formula	space group	system	experiment	theory	remark	result
AuScAs2O7	C2	-	-	r2SCAN meta-GGA	-	non-polar reference's energy above the crystal 513 meV/atom
Ag2CdGeTe4	I-4	-	-	r2SCAN and r2SCAN+rVV10	-	static dielectric constant 14
GaSiS3	P-31m	electrons	-	r2SCAN with spin–orbit coupling	-	Seebeck coefficient at 900 K (doping 1e+18 per cm³) -692 μV/K; Seebeck coefficient at 900 K (doping 1e+19 per cm³) -494 μV/K; Seebeck coefficient at 900 K (doping 1e+20 per cm³) -299 μV/K; Seebeck coefficient at 900 K (doping 1e+21 per cm³) -126 μV/K
AlCrSnO6	P4_2nm	-	-	r2SCAN+U	-	mean phonon frequency 416 cm-1; Debye temperature of the mean phonon frequency 797 K; widest phonon gap 22 cm-1; zero point energy 77.3 meV/atom; isochoric specific heat at 298 K 0.544 J/(g K)
Mg2HfO4	C2/m	-	-	r2SCAN meta-GGA	-	formation energy -3.2 eV per atom
K2AgP	Cmcm	-	-	r2SCAN+rVV10	-	mean on site force constant (K) 30 N/m; mean on site force constant (Ag) 86 N/m; mean on site force constant (P) 94 N/m
SrTiTeO6	P312	-	-	r2SCAN meta-GGA	-	vibrational free energy (50 K) 70 meV/atom; vibrational free energy (100 K) 69 meV/atom; vibrational free energy (200 K) 60 meV/atom; vibrational free energy (298 K) 43 meV/atom; vibrational free energy (600 K) -41 meV/atom; vibrational free energy (1000 K) -208 meV/atom
NaErGeO4	Pnma	-	-	r2SCAN meta-GGA	-	formation energy -2.7 eV per atom
K2GeAs2	Ibam	-	-	HSE06 with spin–orbit coupling	-	undoped carriers of each sign (900 K) 1.8e+16 per cm³
FeZr2S4	Cm	-	-	r2SCAN and PBEsol+U	-	static dielectric constant 32
zinc telluride	P4_2/mnm	-	ZnTe (cubic, F-43m): zone-centre LO phonon = 207 cm⁻¹ (298 K, Raman scattering)	r2SCAN+rVV10	has imaginary modes	highest phonon frequency 221 cm-1; highest longitudinal phonon frequency at gamma 221 cm-1
Sc3ZnO	Cmcm	-	-	r2SCAN meta-GGA	-	highest phonon energy 49 meV